First-principles data

DFT (PBEsol) predicts that HfSi₅N₈ in I4̄ has an electron effective mass of 0.82 m_e. DFT (PBEsol) predicts that SnHf₂O₆ in P3̄m1 has an electron effective mass of 0.58 m_e. DFT (r2SCAN) gives Ti₂SrBaO₆ in P4/mmm an electron effective mass of 0.62 m_e. DFT (PBE) predicts that K2Na3Ag3Se4 in Cm (+1% biaxial strain in the (001) plane) has an electron effective mass of 0.25 m_e. DFT (LDA) predicts that Pb₅Se₂Te₃ in C2/m ((001)-plane biaxial strain: +1%) (remark: doubtful: the gap is so narrow that the bands may be inverted) has an electron effective mass of 0.11 m_e. DFT (PBEsol) predicts that Al₂Sc₃InN₆ in P3m1 has an electron effective mass of 0.33 m_e. GFN1-xTB (tight binding) predicts that TiSi₃C₄ in R3m has an electron effective mass of 2.20 m_e. DFT (PBE) predicts that BiNaS₂ in R3̄m ((0001) in-plane biaxial strain of +1.6%, no out-of-plane cell relaxation) has an electron effective mass of 0.25 m_e. DFT (PBEsol) predicts that NbTaAg₂O₆ in R3 ((112̄0)-plane biaxial strain: +2.4%) has an electron effective mass of 0.56 m_e. PBE+D3 gives GeSi₂N₄ in Pm (uniaxial strain ε = +1.6% along [001]) an electron effective mass of 0.44 m_e. DFT (PBEsol) gives Ga₃AlN₄ in P3m1 (uniaxial strain ε = -1.5% along [112̄0]) an electron effective mass of 0.21 m_e. DFT (LDA) gives TiHf₂SiO₈ in I4̄m2 an electron effective mass of 1.62 m_e. PBE+D3(BJ) predicts that ZrSSe in P3m1 has an electron effective mass of 0.51 m_e. DFT (r2SCAN) predicts that ZnCdSSe in P3m1 ((0001)-plane biaxial strain: -0.75%) has an electron effective mass of 0.14 m_e. PBE+D3(BJ) gives Al₆P₂As₃Sb in Cm an electron effective mass of 0.18 m_e. AM05 gives BaK₂GeO₄ in I4̄ an electron effective mass of 0.45 m_e.